Formula; Space group; System; Theory; Remark; Result
LaZn2Ge2; C2/m; -; PBEsol; -; "density of states N(E) averaged over approximately E_F ± 0.2 eV 0.384 states/eV per atom; Hill-averaged shear modulus G_H 27.58 GPa; E_VRH 74.40 GPa; direction-averaged Drude plasma frequency 5.279 eV; ⟨ρλ⟩ (orientational average) 13.25 10⁻¹⁶ Ω m²; Poisson's ratio (Hill) 0.349"
CoPdGe2Si2; R-3m; -; HSE06; -; density of states N(E) averaged over approximately E_F ± 0.2 eV 0.184 states/eV per atom
TaRh2; Cmmm; under biaxial strain of +1.6% in the (001) plane; optB88-vdW; -; "density of states N(E) averaged over approximately E_F ± 0.2 eV 0.493 states/eV per atom; E(ε) − E(0) 7.894 meV/atom; mean in-plane stress (negative in compression) 5.219 GPa"
W3MoRu2; Cmmm; -; r2SCAN; -; "density of states N(E) averaged over approximately E_F ± 0.2 eV 0.768 states/eV per atom; direction-averaged Drude plasma frequency 4.568 eV; ⟨ρλ⟩ (orientational average) 10.14 10⁻¹⁶ Ω m²"
Pt5Au; P4/mmm; +1.2% biaxial strain in the (001) plane; r2SCAN; -; "density of states N(E) averaged over approximately E_F ± 0.2 eV 1.394 states/eV per atom; E(ε) − E(0) 2.171 meV/atom; mean in-plane stress (negative in compression) 1.814 GPa"
delta-Al3Ni2; P-3m1; -3% strain applied along the [11-20] axis; r2SCAN; -; "density of states N(E) averaged over approximately E_F ± 0.2 eV 0.235 states/eV per atom; E(ε) − E(0) 8.998 meV/atom; uniaxial stress (+ tensile, − compressive) -7.098 GPa"
HfTaAg; P4/nmm; -; r2SCAN; -; "density of states N(E) averaged over approximately E_F ± 0.2 eV 0.802 states/eV per atom; direction-averaged Drude plasma frequency 4.683 eV; basal-plane Drude plasma energy ħω_p 5.118 eV; ħω_p,c 3.662 eV; ⟨ρλ⟩ (orientational average) 10.30 10⁻¹⁶ Ω m²; in-plane ρλ product 8.490 10⁻¹⁶ Ω m²"
Sr2GaAl; R3m; -; optB88-vdW; -; "density of states N(E) averaged over approximately E_F ± 0.2 eV 0.512 states/eV per atom; Hill-averaged shear modulus G_H 15.37 GPa; E_VRH 38.47 GPa; second-order elastic constant C11 68.17 GPa; second-order elastic constant C12 11.44 GPa; second-order elastic constant C13 9.82 GPa"
MnPd7; Fm-3m; on the lattice of MnFe7; LDA; -; "density of states N(E) averaged over approximately E_F ± 0.2 eV 1.278 states/eV per atom; electron spin polarization in an energy window around E_F 5.50 %; largest atomic spin magnetic moment 3.417 μB"
HfNiP; P-6m2; -; r2SCAN; -; "density of states N(E) averaged over approximately E_F ± 0.2 eV 0.514 states/eV per atom; mean carrier speed at the Fermi energy 4.409 10⁵ m/s"
IrAl2; Fm-3m; -; AM05+SOC; -; "density of states N(E) averaged over approximately E_F ± 0.2 eV 0.407 states/eV per atom; mean carrier speed at the Fermi energy 8.237 10⁵ m/s"
CuAl2; Cmcm; on the lattice of RhAl2; HSE12s; -; density of states N(E) averaged over approximately E_F ± 0.2 eV 0.309 states/eV per atom
infinite-layer SrCuO2; P4/mmm; +0.75% strain applied along the [100] axis; mBEEF; -; "density of states N(E) averaged over approximately E_F ± 0.2 eV 0.179 states/eV per atom; mean carrier speed at the Fermi energy 6.786 10⁵ m/s; E(ε) − E(0) 0.256 meV/atom; uniaxial stress (+ tensile, − compressive) 1.458 GPa"
Zn2Cu; P4/nmm; under biaxial strain of -2.4% in the (001) plane; vdW-DF-cx; -; density of states N(E) averaged over approximately E_F ± 0.2 eV 0.222 states/eV per atom
NbO; Pm-3m; +2% biaxial strain in the (110) plane; LDA; -; "density of states N(E) averaged over approximately E_F ± 0.2 eV 0.404 states/eV per atom; E(ε) − E(0) 14.58 meV/atom; mean in-plane stress (negative in compression) 9.751 GPa"
Zr2InN MAX phase; -; ε = +1.5% along [0001], all other strain components zero; WC; -; density of states N(E) averaged over approximately E_F ± 0.2 eV 0.410 states/eV per atom
CaLaCu2As2; P-3m1; -; WC; doubtful: the average over energy may be far from the value at the Fermi level itself, and can even change the other way; density of states N(E) averaged over approximately E_F ± 0.2 eV 0.327 states/eV per atom
La2GaSi3; Pmm2; -; r2SCAN; -; "density of states N(E) averaged over approximately E_F ± 0.2 eV 0.540 states/eV per atom; direction-averaged Drude plasma frequency 4.546 eV; ⟨ρλ⟩ (orientational average) 15.33 10⁻¹⁶ Ω m²"
MgPt2Al; P4/mmm; -; HISS; -; "density of states N(E) averaged over approximately E_F ± 0.2 eV 0.198 states/eV per atom; mean carrier speed at the Fermi energy 9.973 10⁵ m/s; Hill-averaged shear modulus G_H 81.52 GPa; E_VRH 209.6 GPa; second-order elastic constant C11 296.5 GPa; second-order elastic constant C12 75.33 GPa"
Si3C; P3m1; -; GFN1-xTB (tight binding); -; density of states N(E) averaged over approximately E_F ± 0.2 eV 0.047 states/eV per atom
TaRu3; P63/mmc; -; HSE06; -; density of states N(E) averaged over approximately E_F ± 0.2 eV 0.724 states/eV per atom
TaTiW3; I4mm; -; PBEsol; -; "density of states N(E) averaged over approximately E_F ± 0.2 eV 0.882 states/eV per atom; Hill-averaged shear modulus G_H 81.63 GPa; E_VRH 220.2 GPa; second-order elastic constant C11 379.8 GPa; second-order elastic constant C12 166.9 GPa; second-order elastic constant C13 184.2 GPa"
ZrV2C; Cmcm; constrained to the NbV2C lattice; r²SCAN+SOC; -; density of states N(E) averaged over approximately E_F ± 0.2 eV 0.672 states/eV per atom
HfSnS2Te2; P3m1; -; HSE06+D3(BJ); -; density of states N(E) averaged over approximately E_F ± 0.2 eV 0.147 states/eV per atom